DFT results

HISS predicts that Cu2Lu2PbSe6Sr (space group Amm2) has a directionally averaged hole effective mass (harmonic mean) of 1.115 m_e and an enthalpy of mixing ΔH_mix from the Cmcm end members LuCuPbSe3 and LuCuSrSe3 of -0.069 meV per atom.
SG4 gives the V-Rh compound VRh (space group Cmmm) a calculated Eg of 0.00 eV.
r2SCAN+D3(BJ) gives an In_Ba× center (site 1 of 3) in barium indium oxide (Ba4In2O) (space group P21/m) (supercell of 28 atoms) a near-Fermi-level density of states (DOS, window half-width ≈ 0.4 eV) of 0.685 states/eV per atom.
HSE gives O substituting for N (next to 3 Mo and 3 Ru) in Mo2CrRuN4 (space group P-3m1) (1 in 16) a substitution energy of -5.44 eV.
HSE gives AlSbTeZn (space group R3m) a length of lattice vector a of 4.353 Å, a lattice parameter c of 21.33 Å, a ρ of 4.864 g/cm^3, an average nearest-neighbour interatomic distance of 2.645 Å and a minimum distance between any two atoms of 2.630 Å.
HSEsol gives the (010) surface of Ga3NPAs (space group Imm2) (7.4 Å film) an ionization energy of 5.08 eV.
GAM predicts that the Ta-Mo-Rh-Co compound TaMo3Rh2Co2 (space group Fmm2) has a volume of 14.2 Å3/atom.
HSE gives Ti2ZrCo3 (space group P4/mmm) a calculated Eg of 0.00 eV.
HSE gives a slab model of the (11-20) surface of yttrium carbide (Y3C2) (≈7-Å-thick layer) a calculated Eg of 0.00 eV.
vdW-DF-cx predicts that the Au-Sn-Bi compound Au4Sn2Bi3 (space group C2/m) has a near-Fermi-level density of states (DOS, window half-width ≈ 0.2 eV) of 0.483 states/eV per atom.
r²SCAN gives the (100) facet of vanadium silicide (V5Si) (space group Cmmm) (8.1 Å slab) a near-Fermi-level density of states (DOS, window half-width ≈ 0.2 eV) of 0.905 states/eV per atom.
optB86b-vdW gives the Ru-Cu-Rh-Al compound Ru6CuRhAl16 (space group C2/m) (remark: doubtful: it includes the strain energy of another functional's geometry) a formation enthalpy of -0.59 eV/atom.
r²SCAN gives a Si_Sn× center (site 1 of 2) in tin silicide (SnSi6) (space group Cm) (42-atom supercell, Sn-rich conditions) (remark: doubtful: it includes the strain energy of another functional's geometry) a formation energy of -0.89 eV.
HSE gives the (100) surface of Ba2InO3F (space group P4/nmm) (10.4 Å film) an electron affinity χ of 1.96 eV.
HSEsol gives the Pt-Pd compound Pt5Pd7 (space group Cm) a near-Fermi-level density of states (DOS, window half-width ≈ 0.4 eV) of 1.226 states/eV per atom.
HISS gives the (11-20) facet of calcium antimonide (CaSb) (space group R3m) (9.7 Å slab) a calculated Eg (direct) of 0.549 eV.
GGA-PBEsol predicts that the Ti-Co-Ni compound TiCo2Ni (space group P4/mmm) has a near-Fermi-level density of states (DOS, window half-width ≈ 0.4 eV) of 0.993 states/eV per atom, a near-EF spin polarization of -42.18 % and a maximum site-projected spin moment of 0.887 μB.
HSE12s gives Cl6LiRbTe (space group P312) a calculated Eg of 3.90 eV.
GGA-PBEsol gives Pb substituting for Nb in D022 NbPd3 (space group I4/mmm) (1 in 9) a near-Fermi-level density of states (DOS, window half-width ≈ 0.4 eV) of 0.493 states/eV per atom.
HLE17 gives a W_Ta center in barium tantalum oxide (Ba3Ta2O8) (space group R-3m) (1-in-4 replacement) a total spin moment ms of the cell of 1.021 μB and a maximum site-projected spin moment of 0.762 μB.
r2SCAN-L gives a C_S center (4-fold site) in Chevrel-phase Mo3S4 (1-in-16 replacement) (remark: doubtful: it includes the strain energy of another functional's geometry) a substitution energy of 2.88 eV.
r²SCAN predicts that La5Si3O (space group Fmmm) has a length of lattice vector a of 11.50 Å, a cell parameter along the b axis of 11.50 Å and a lattice parameter c of 14.26 Å.
PET-OMat-S (machine-learned potential) gives Pd4NiIn5 (space group P4/mmm) (remark: without LO-TO splitting) a highest Γ-point phonon frequency of 159 cm^-1.
r2SCAN+D3(BJ)-ATM predicts that a V_As× center (4-fold site) in Ag4As3Ba2Sb (space group P-4m2) (30-atom cell, μi = μi(pure element)) (remark: doubtful: it includes the strain energy of another functional's geometry) has a formation energy of 0.37 eV.
BEEF-vdW gives a Ta_Hf center (9-fold site) in Hf-Cu-Ga compound Hf3CuGa3 (space group C2/m) (1-in-18 replacement) a near-Fermi-level density of states (DOS, window half-width ≈ 0.4 eV) of 0.570 states/eV per atom.
HSEsol gives the La3PSe2 (001) surface (space group Immm) (12.8 Å slab) a work function of 2.46 eV.
HISS predicts that a Br_Te center in La3STe2 (space group P-3m1) (1-in-8 replacement) has a near-Fermi-level density of states (DOS, window half-width ≈ 0.4 eV) of 0.506 states/eV per atom.
r2SCAN+rVV10 gives a P_S center in FeSSe (space group P21/c) (1-in-8 replacement) a calculated widest gap in the density of states around EF of 0.380 eV and a calculated energy of the lowest unoccupied state relative to the highest occupied state of 0.380 eV.
LDA gives scandium ruthenium nitride (Sc7RuN8) (space group P4/mmm) (distant pair) (remark: doubtful: the smearing may have much effect on the result) a near-EF spin polarization of -4.53 %, a total spin moment ms of the cell of 0.542 μB and a maximum site-projected spin moment of 0.164 μB.
rev-vdW-DF2 gives a neutral Si vacancy (site 3 of 4) in SnGeSi4 (space group P-3m1) (36-atom cell, from the pure elements) (remark: doubtful: it includes the strain energy of another functional's geometry) a formation energy of 2.49 eV.
LC-ωPBE predicts that Na4Cd4AsP3 (space group P-43m) (remark: doubtful: it includes the strain energy of another functional's geometry) has an enthalpy of mixing ΔH_mix from the F-43m end members NaCdAs and NaCdP of 2.501 meV per atom.
r²SCAN predicts that the (10-10) facet of Sc-Pd-Zn-In compound Sc2Pd4ZnIn (space group R-3m) (3.9 Å slab) has an average nearest-neighbour interatomic distance of 2.585 Å, a z_max − z_min of the slab's atomic positions of 2.941 Å and a minimum distance between any two atoms of 2.429 Å.